| Compound | Symmetry | System | Functional | Remark | Electron effective mass [electron masses] | experiment |
|---|---|---|---|---|---|---|
| F3InNi | Pm-3m, #221 | - | HSE06 | - | 0.64 | - |
| CF4 (perfluoromethane) | Cmc2_1, #36 | at p = 2 GPa | r2SCAN+D3(BJ) | - | 0.66 | - |
| Cu2GeMgSe4 | I-4, #82 | - | WC | - | 0.07 | - |
| double perovskite CoNbO6Sr2 | Fm-3m, #225 | - | r²SCAN | doubtful | 0.53 | - |
| OSr2Te | P4/nmm, #129 | - | SCAN | - | 0.36 | - |
| Tl2TaSCl5 | I4mm | - | rMS-RPBEl | doubtful | 2.30 | - |
| C5H4N2O3S2 | P-1, #2 | at p = 2 GPa | HISS | - | 2.07 | - |
| wurtzite GaP | P63mc | +3% shear strain between [1-100] and [0001] | GLLB-SC | doubtful | 0.19 | GaP (F-43m): electron mass 0.25 m_e (n-type, cyclotron mass, B along [100], pulsed-field cyclotron resonance) |
| C2HgN2Te2 | C2/m, #12 | - | LDA | - | 0.53 | - |
| AuBGeS4 | I-4, #82 | - | MS0 | doubtful | 0.27 | - |
| LiNaSe | Cmme, #67 | - | GGA-PBEsol | - | 0.27 | - |
| Ga2Te5 | I4/m | +2% uniaxial strain along [100] | mBJ | doubtful | 0.24 | - |
| PbS | P63mc | +2% biaxial strain in the (0001) plane | r2SCAN+rVV10 | - | 0.23 | unstrained PbS (halite, Fm-3m): electron mass 0.16 m_e (density-of-states) |
| As2Ba4NPZn2 | Pm, #6 | ε_biax = -1.5% in the (001) plane | GGA-PBEsol | doubtful | 0.31 | - |
| MoSe2 (molybdenum(IV) selenide) | P-6m2, #187 | at p = 2 GPa | GFN1-xTB (tight binding) | doubtful: it relaxed to a cell whose proportions differ from the given one's by over 8% | 0.97 | MoSe2 (P63/mmc): electron mass 0.8 m_e (monolayer) |
| O5Pb2Sc2 | P4/mmm, #123 | in the Ba2Sc2O5 lattice | r²SCAN | - | 0.29 | - |
| Ba2BrKO6 | R-3, #148 | - | GAM | - | 0.70 | - |
| Mo3S5Se | P3m1, #156 | - | r2SCAN+D3(BJ) | - | 0.63 | - |
| BeNaSb | P4/nmm, #129 | in the NaBeAs lattice | TASK | - | 0.49 | - |
| RbKCl2F12 | R-3 | +1% biaxial strain in the (11-20) plane | GGA-PBEsol | doubtful | 4.28 | - |
| C4Cl6 | R-3m, #166 | at p = 4.5 GPa | rVV10 | - | 1.61 | - |
| AsMg2O6Y | R3, #146 | - | HSE06 | - | 0.46 | - |
| BaCaPb | P4/nmm | - | HSE06 | - | 0.18 | - |
| C18H8N4O2 | C2/m, #12 | at p = 2 GPa | optB86b-vdW | doubtful | 1.32 | - |
| monoclinic aluminum orthoniobate | C2/m, #12 | - | r²SCAN | doubtful | 1.35 | - |
| Yb2O2S (ytterbium oxysulfide) | P-3m1, #164 | at p = 12 GPa | SG4 | doubtful | 0.63 | - |
| Ba6O8Ti | Fm-3m, #225 | - | GGA-PBEsol | - | 0.63 | - |
| MgPbSSe | Cm, #8 | - | r²SCAN | - | 0.22 | - |
| CrCs2I6Na | P-3m1, #164 | - | r²SCAN | doubtful | 1.16 | - |
| O6Si2Zr | C222, #21 | at p = 5 GPa | optB88-vdW | - | 0.58 | - |
| SSe2Sn2Zn | Cmc2_1, #36 | - | GGA-PBEsol | doubtful | 0.22 | - |
| K2S7SeSn4 | P1, #1 | ε_biax = +3% in the (010) plane | r²SCAN | - | 0.74 | - |